Computed values

compound  symmetry  system  theory  remark  result
amorphous phase of InGaZnO₄ (270 K/ps quench)  -  O atom (bonded to 1 In, 1 Ga and 2 Zn; 3.02 Å from the defect) at interstitial H (charge +1; as a hydroxyl; nearest metals Zn at 2.5 Å, Zn at 2.5 Å, In at 2.7 Å, Ga at 3.0 Å and Ga at 3.0 Å)  LAK on r2SCAN geometries  such values missed their lab check; a learned potential made the glass  ¹⁷O quadrupole coupling C_Q (eQV_zz/h) 2.41 MHz
α-cristobalite SiO2(101) with 4.9 F per nm², after replacing 1.2 O per nm² by 2 F each  -  reaction O(surface) + 2 HF(g) → 2 F(surface) + H2O(g), 1.63 nm² cell  HSE06//r2SCAN+rVV10  not checked against measurements  ΔE_r averaged over coverage from 0 to this value -0.70 eV; mean reaction energy between 0.6 nm⁻² and this coverage -0.74 eV
bare W(110) slab  -  reaction Hf(OtBu)4 → C16H35HfO4* + H* (by C-H scission; Hf(OtBu)4 = tetrakis(tert-butoxo)hafnium) at a full inhibitor layer of butanethiol (bound by BuSH → C4H9* + S* + ½ H2; 2.7 per nm²), 1.48 nm² supercell, gas pressure 10 Pa  transition-state theory on optB88-vdW//r2SCAN+rVV10  not checked against measurements; an unconfirmed saddle; the inhibitors move aside, over an unknown barrier; with estimated vibrations  Arrhenius activation energy of the reaction from the adsorbed state at 250 °C 1.48 eV; common logarithm of the forward reaction rate coefficient (per second, from the adsorbed state) at 250 °C -4.5; log10 of the reverse rate constant in s⁻¹ at 250 °C 4.9; log10 γ (γ = reaction probability per collision) at 250 °C -14.0
m-zirconia  -  tin substituting for zirconium (SnZr)  r2SCAN with HSE06 band edges  -  zero-phonon line (ZPL) for hole capture at q = -2 4.20 eV; Franck–Condon relaxation energy on hole trapping by the -2 charge state 0.98 eV; mean phonon energy of the q → q + 1 hole-capture transition with q = -2 64 meV; lower-bound Huang-Rhys factor for capture of a hole by the defect with charge -2 15.3; classical hole capture barrier (q = -2) 2.64 eV; PL band width W(300 K) for hole capture by the -2 state 0.64 eV
Yb-doped antipolar orthorhombic Pbca HfO₂ with 6.25% Yb on the cation sites and 1.56% charge-compensating O vacancies on the O sites  -  unstressed, disorder represented by a single Hf₃₀Yb₂O₆₃ quasirandom cell  HSE06 on r2SCAN+rVV10 geometries  not checked against measurements  ΔE relative to the polar Pca2_1 phase -9.2 meV per formula unit
β-Si3N4(0001) with 6.0 NH2 and 6.0 NH per nm²  -  etch step (*N)2(*NH)SiF + HF(g) + HF(g) → (*N)(*NH)SiF2 + *NH + HF(g) (HF breaking the Si-N back bond (to *N), with a second HF as the proton's relay), 1.50 nm² cell  r2SCAN+rVV10  the saddle covers only part of the step  lower-bound estimate of the imaginary harmonic frequency at the transition state 69 cm-1
diamond-cubic Ge  Fd-3m  Al on Ge's site next to interstitial H, at the measured lattice, charge 0, atom: Ge with 1 Al at 2.41 Å and 3 Ge at 2.43 to 2.44 Å, 2.4 Å from the defect  HSE06 ΔSCF on r2SCAN geometries  such values missed their lab check; one k-point can split like atoms by about 0.3 eV  Ge 2p core-level shift relative to the perfect crystal -0.34 eV
the reaction SiF* → F* + Si* on Si-terminated Mo3Si(110)  -  -  harmonic transition-state theory on r2SCAN+rVV10//rev-vdW-DF2  the same calculation in rev-vdW-DF2 missed its lab check on barriers  log10 of the rate constant of the forward reaction in s⁻¹ at 200 °C 6.1; log10 of the rate constant of the forward reaction in s⁻¹ at 300 °C 7.2; log10 of the rate constant of the forward reaction in s⁻¹ at 400 °C 8.0; 300 °C reverse rate constant per site at unit coverages, log10(k/s⁻¹) 6.7
a-In-Zn-O (cation ratio In:Zn = 1:1)  -  O atom (bonded to 4 In; 2.58 Å from the defect) at an O vacancy (charge 0; the missing O was bonded to 3 In and 1 Zn; nearest metals Zn at 1.9 Å, In at 2.1 Å, In at 2.2 Å, In at 2.7 Å and Zn at 3.3 Å)  DFT (r2SCAN)  not checked against measurements; a learned potential made the glass; the structure isn't a minimum in HSE06; it may ionize in a larger cell; with the core hole its sign may differ  initial-state O 1s core-level binding energy shift relative to the O average in the defect-free film 0.57 eV; initial-state contribution to the O 1s binding energy shift, referenced to the same atom with no defect present 0.23 eV
clean AlN(10-10)  -  C atom (in C2H5O; bonded to 2 H, O and C) of reacted EtOH (split into C2H5O (on Al) and H (on N)), adsorption density 1.08 nm⁻²  PBEsol ΔSCF on r2SCAN+rVV10 geometries  not checked against measurements; other products may be lower  core-level C 1s binding-energy shift (relative to C bonded to 2 H, O and C in gaseous EtOH) -1.47 eV
gaseous LaMe2  -  name: dimethyllanthanum  B2GP-PLYP-D3(BJ)//ωB97X-D3(BJ)  not checked against measurements  vertical IP 5.34 eV; adiabatic IP 5.23 eV; vertical electron affinity 0.76 eV; EA_ad 0.81 eV; VDE of the anion 0.81 eV
gaseous WOBr3⁺  -  singlet, cation of: tribromooxotungsten  ωB97X-D3(BJ)  -  zero-point vibrational energy 0.179 eV; lowest harmonic wavenumber ν̃_min 84 cm-1; maximum harmonic wavenumber ν̃_max 1130 cm-1
gas-phase negative ion formation via e⁻ + LaHCl₂ → LaHCl + Cl⁻  -  -  CCSD(T)//ωB97X-D3(BJ)  not checked against measurements  E_th (thermochemical, 0 K) 1.77 eV
YAG (YAG)  -  phosphorus substituting for aluminum (PAl), substitutional on Wyckoff letter d (multiplicity 24), surrounded by 4 oxygen atoms averaging 1.77 Å away  DFT (r2SCAN)  -  shortest P–O bond length, q = +2 1.55 angstrom; distance of the P atom from the lattice site, charge +2 0.00 angstrom; shortest P–O bond length, q = 0 1.59 angstrom; distance of the P atom from the lattice site, charge 0 1.04 angstrom
alpha-Al2O3  R-3c  interstitial F, in the growth that favours it most, with chemical potentials relative to the elements of -2.96 eV for F  r2SCAN with HSE06 band edges  a lower state may be missing; not checked against measurements  formation energy (charge +2, Fermi level at VBM) 1.95 eV; formation energy (charge +1, Fermi level at VBM) 3.08 eV; formation energy (charge 0, Fermi level at VBM) 6.10 eV; formation energy (charge -1, Fermi level at VBM) 8.30 eV; E_form (E_F at midgap) 4.24 eV
sulfur at the coincidence-lattice interface of rhodium (111) with the tantalum-terminated (0001) face of WC-type TaN  -  one solute per 1.00 nm² of interface, lattice-matched at 16:13 surface cells with a 13.9° twist, mismatch strain of 1.5% and 1.5% taken up by TaN  RPBE  the same calculation in r2SCAN missed its lab check; an idealized interface, with no sites tried inside the TaN; the conductor would break within itself first  Rice-Wang ΔW_sep per solute, solute retained on the cleaved TaN surface (< 0 embrittling) -4.35 eV
CuCl(110)  -  ligand transfer Cl* + CF3COOH → CF3COO* + HCl, which hands CF3COO to a top Cu atom (originally bonded to 3 Cl), 1.60 nm² cell  ωB97M-V//r2SCAN+rVV10  not checked against measurements; the ligand ends on another atom; the whole slab distorted, so it may not be the real surface  overall reaction energy, separated reactants to separated products 0.83 eV
amorphous In-Zn oxide (In:Zn = 1:3)  -  Zn atom (bonded to 4 O; 3.76 Å from the defect) at an O vacancy holding one H (charge +1; as H on metal; the missing O was bonded to 3 In and 1 Zn; nearest metals Zn at 2.0 Å, In at 2.1 Å, In at 2.2 Å, In at 2.7 Å and Zn at 2.8 Å)  DFT (r2SCAN)  such values missed their lab check; a learned potential made the glass  ⁶⁷Zn quadrupole coupling C_Q (eQV_zz/h) 9.6 MHz; quadrupolar asymmetry 0.33
wurtzite-phase Al₀.₆₇Sc₀.₃₃N (0001) layer between two grounded Zr-terminated ZrN (111) contacts  -  8-cation-plane alloy slab with ordered zigzag chains of the minor cation, ZrN in the NaCl structure epitaxially strained to the slab, atomically abrupt contacts, no domain walls  LDA on r2SCAN+rVV10 geometries  the same calculation in r2SCAN+rVV10 missed its lab check; a band edge may be pinned at the Fermi level; includes any change in the interface's bonding  n-type SBH difference between polarization states (away from minus toward the electrode) 0.40 eV
the gas-phase dissociation BCl2(NEt2) → BCl2 + NEt2  -  -  B2GP-PLYP-D3(BJ)//ωB97X-D3(BJ)  not checked against measurements  BDE at 0 K 5.35 eV
HCHO* -> CH₂* + O* on γ-TiAl(110) with Al termination  -  -  RPBE//rev-vdW-DF2  not checked against measurements  reaction energy relative to isolated adsorbed species, without coadsorbate interactions -1.60 eV
stack of orthorhombic Hf0.5Zr0.5O2(100) on amorphous Al2O3  -  interface no. 2  DFT (r2SCAN)  one small model of the interface; the same calculation in HSE06 missed its lab check  valence band offset (VBM of orthorhombic Hf0.5Zr0.5O2 less that of amorphous Al2O3) -0.55 eV; conduction band offset (CBM of amorphous Al2O3 less that of orthorhombic Hf0.5Zr0.5O2) 0.47 eV
m-hafnium oxide  -  cobalt substituting for hafnium (CoHf), charge +1, spin 1, about C1 symmetry, nucleus: O with 1 Co at 1.89 Å and 3 Hf at 2.18 to 2.30 Å, 1.89 Å from the atom with the most spin  hybrid DFT (HSE06)  a lower, rearranged state exists; the ground state is unsure  site-projected net spin of p character (PAW sphere) -0.071 electrons
reaction Ru(MeCp)2(g) + 10/3 HCHO(g) → Ru(s) + 6 C2H2(g) + 10/3 CO(g) + 13/3 H2(g)  -  -  rev-vdW-DF2  this method missed its lab check, putting depositions too far uphill  ΔE_el for the reaction 15.53 eV; reaction free energy at 200 °C with each gas at 1 bar 7.50 eV; reaction free energy at 300 °C with each gas at 1 bar 6.10 eV; reaction free energy at 400 °C with each gas at 1 bar 4.69 eV
bare NiAl(110)  -  C atom (bonded to 3 H and N; C-N 1.48 Å; one of 5 alike) of intact adsorbed Al(NMe2)3, coverage 1.08 per nm²  r2SCAN+rVV10  -  smallest bond length d(C–H) 1.09 angstrom; C-H bond length (max) 1.10 angstrom; perpendicular height above the outermost heavy atom of the adsorbate-free substrate 3.0 angstrom
interstitial H in amorphous In-Zn oxide (In:Zn = 5:1)  -  charge -1, with H bonded to In at 1.78 Å, In at 2.27 Å, and 2.46 Å from the nearest O  DFT (r2SCAN)  a learned potential made the glass; this method's wavenumbers just missed their lab check  frequency of the highest harmonic H mode 1641 cm-1; Bader charge of the hydrogen atom -0.43 e
SiF₂ adsorbed on the clean Ir(111) surface  -  associative (non-dissociative) adsorption at 0.98 nm⁻²  r2SCAN+rVV10  -  slab deformation energy 0.15 eV; deformation energy of the adsorbate 0.00 eV; adsorbate-surface interaction energy E_int at the adsorbed geometry -3.82 eV; nonlocal dispersion contribution to the adsorption energy -0.28 eV; ΔZPE_ads 0.07 eV; highest-frequency harmonic mode of the adsorbate 892 cm-1
gas-phase reaction MgCp2 + HF → MgCpF + CpH  -  -  PBE0-D3(BJ)  -  size of the imaginary frequency along the reaction coordinate at the transition state 773 cm-1; transition-state F-H bond length (bond being broken) 1.186 angstrom; transition-state Mg-C bond length (bond being broken) 3.146 angstrom; C···H separation in the TS structure for the nascent bond 1.388 angstrom; Mg···F separation in the TS structure for the nascent bond 1.909 angstrom
GaAs(110), with one OH on each top Ga and one H on each top As  -  etch step *Ga + *OH + HF(g) + H2O(g) → *Ga-F + H2O(g) + H2O(g) (HF turning OH into H2O, with H2O as the proton's relay), 1.35 nm² surface cell  RPBE//r2SCAN+rVV10  not checked against measurements; the surface is metastable, as it has a lower form  total co-adsorption energy of the two molecules in the initial state, negative for binding -0.67 eV; overall reaction energy, separated reactants to separated products -0.20 eV; overall reaction energy at the most favorable site found, separated reactants to separated products -0.45 eV; energy of the adsorbed product state with respect to the separated reactants -0.79 eV
gaseous SbOF2  -  name: difluorooxoantimony  B2GP-PLYP-D3(BJ)//ωB97X-D3(BJ)  not checked against measurements; a ground state's spin is unsure  adiabatic IP 11.08 eV
a-TiO₂ (4.1 OH/nm²)  -  (1,3-cyclohexadiene)(p-cymene)ruthenium adsorbed, 1.46 nm² supercell  transition-state theory on r2SCAN+rVV10  not checked against measurements; one patch of a glass that a learned potential made  Arrhenius desorption activation energy of the intact molecule at 250 °C 1.16 eV; log10 A (s⁻¹), molecular desorption, 250 °C 18.6; lg(k_des/s⁻¹), molecular desorption, T = 150 °C 4.7; lg(k_des/s⁻¹), molecular desorption, T = 250 °C 7.4; lg(k_des/s⁻¹), molecular desorption, T = 350 °C 9.2; lg(k_des/s⁻¹), molecular desorption, T = 450 °C 10.5
periodically repeated stack of (001)-oriented TiO₂ and SnO₂ layers on a common anatase lattice  -  1 and 1 cation planes in turn, stress-free, space group I-4m2, the ideal anatase cell's axes a ≤ b, single domain at 0 K and fixed strain  r2SCAN+rVV10 with PBEsol's Born charges and ε∞  this method missed its lab check  mean static dielectric constant ε_0 48.0; static permittivity ε_⊥ perpendicular to the layers 13.6; static κ along the a axis 65.3; static ε_r along b 65.3; c-axis static dielectric constant 13.6